Formula & Case & Theory & Remark & Result \\
\hline
amorphous mixed oxide of indium, gallium and zinc in the atomic proportions 1:4:1 & Ga atom (bonded to 4 O; 2.95 Å from the defect) at an O vacancy holding one H (charge +1; as H on metal; the missing O was bonded to 3 Ga; nearest metals Ga at 1.8 Å, Ga at 2.3 Å, Ga at 2.8 Å, Ga at 3.0 Å and Ga at 3.1 Å) & r²SCAN & not checked against measurements; a learned potential made the glass; without the cell's charged background, about 0.2 eV higher per unit of positive charge; with the core hole its sign may differ & initial-state gallium 1s core-electron binding energy minus its mean value in the film without defects 0.42 eV; Ga 1s binding energy shift in the initial-state approximation, relative to the same atom without the defect 0.27 eV \\
gas-phase dissociative electron attachment e⁻ + TaCl4(dmae) → TaCl3(dmae) + Cl⁻ & dmae: 2-dimethylaminoethoxo & r2SCAN-D4//ωB97X-D3(BJ) & not checked against measurements & E$_{th}$ (thermochemical, 0 K) 0.53 eV \\